Calculations on IrCuAl3 (space group P3m1) with SCAN yield a near-Fermi-level density of states (DOS, window half-width ≈ 0.2 eV) of 0.191 states/eV per atom.
Calculations on CsH₂AsO₄ (space group #4) with PBE yield a θD from elastic constants of 190.8 K.
With SevenNet-0 (machine-learned potential), we obtain for MnAs2O6 (space group P-31m) (-0.8% uniaxial strain along [11-20]) a cell volume per atom of 11.0 A^3/atom.
Calculations on ordered Hf₀.₁₂₅Zr₀.₅Ti₀.₃₇₅Si (space group #6) with LDA (remark: doubtful: it includes the strain energy of another functional's geometry) yield a formation enthalpy of -0.91 eV per atom.
With revPBE, we obtain for ordered Hf₀.₅Zr₀.₅O₂ (space group #7) (under biaxial strain of +3% in the (001) plane) a calculated direct band gap of 3.763 eV.
With vdW-DF-C09, we obtain for In3AlP2As2 (space group Cm) (+2% biaxial strain in the (001) plane, other dimensions held) a CBM effective mass of 0.04 m_0.
Calculations on Ru₄Rh (space group #166) with PBEsol yield a density of 12.58 g cm⁻³, a nearest-neighbor distance averaged over all atoms of 2.638 Å, a lattice parameter along the a axis of 2.665 Å, a c-axis lattice parameter of 32.67 Å and a mean Ru-site bond distance (CN = 12) of 2.662 Å.
With GFN1-xTB (tight binding), we obtain for GeSi₂N₄ (space group #6) (under biaxial strain of -3% in the (100) plane) a CBM effective mass of 0.80 m_0.
Calculations on Ni₄SiHf₃ (space group #6) with PET-OMat-S (machine-learned potential) (remark: without LO-TO splitting) yield a highest-frequency Γ mode without LO–TO splitting of 312 cm-1.
With SCAN, we obtain for NiAs-type MoN (space group #194) a near-Fermi-level density of states (DOS, window half-width ≈ 0.2 eV) of 0.460 states/eV per atom and a Fermi-surface average of vF of 7.212 10⁵ m/s.
Calculations on V₂CuN₂O₁₀ (space group #14) with PBE+U yield a max. atomic spin moment ms of 0.990 μ_B.
With GLLB-SC, we obtain for ordered Ba₀.₅Sr₀.₅HfO₃ (space group #123) (+4.5% shear, axes [110] and [001]) (remark: doubtful: the result may have an error that comes from the set-up or the analysis) a CBM effective mass of 0.55 m_0.